First-principles data

Q: What does transition-state theory on optB88-vdW//r²SCAN+rVV10 give for MoO2Cl2 adsorbed on a full inhibitor layer of ethanol (bound by EtOH + OH* → C2H5O* + H2O; 3.4 per nm²) on amorphous MoO3, OH coverage 4.1 nm⁻² (native MoOx model) (1.46 nm² of surface per supercell) (remark: not checked against measurements; one patch of a glass that a learned potential made; with estimated vibrations)?
A: The Arrhenius activation energy of molecular desorption at 400 °C is 0.83 eV, the log10 of the first-order rate constant for molecular desorption in s⁻¹ at 250 °C is 10.1, the log10 of the first-order rate constant for molecular desorption in s⁻¹ at 400 °C is 11.9 and the log10 of the first-order rate constant for molecular desorption in s⁻¹ at 550 °C is 13.0.

Task: estimate the transition-state theory on rev-vdW-DF2//r²SCAN+rVV10 result for the reaction [C4H9S]* + MoCl5 → Cl* + [C4H9S]MoCl4 at a full inhibitor layer of butanethiol (bound by BuSH → C4H9S* + ½ H2; 5.3 per nm²) on W(110) + (2×1)-O(3-fold hollow) at θ = 1/2 (at a gas pressure of 10 Pa, in a 1.70 nm² simulation cell) (remark: not checked against measurements; each molecule is taken to wait as the bound ion; with estimated vibrations).
Answer: Ea for desorption of the gaseous product (Arrhenius, 400 °C) 1.08 eV and base-10 logarithm of the product desorption rate constant in s⁻¹ at 400 °C 11.4

Task: estimate the r²SCAN+rVV10 result for H2 adsorbed on amorphous WO3 with 4.1 OH per nm² (a model of tungsten's native oxide), carrying the product of O-H* + Ru(C6H6)(chd) → O-Ru(C6H6)(chd·H)* (1.46 nm² of surface per supercell) (remark: one patch of a glass that a learned potential made).
Answer: change in surface dipole moment per simulation cell upon adsorption (positive when its positive end faces outward) 0.00 e Å, adsorption-energy ZPE correction 0.04 eV and entropy of adsorption in the harmonic approximation at 250 °C and 1 bar -60 J/(mol K)

Task: estimate the rev-vdW-DF2//r²SCAN+rVV10 result for dicarbonyl(cyclopentadienyl)(ethyl)ruthenium adsorbed on a full inhibitor layer of bis(dimethylamino)dimethylsilane (bound by SiMe2(NMe2)2 → SiC4H12N* + C2H6N*; 1.1 per nm²) on bare TiN(100) (1.78 nm² cell) (remark: not checked against measurements; its electronic state is in doubt).
Answer: E_ads of the molecule (negative = bound) -0.66 eV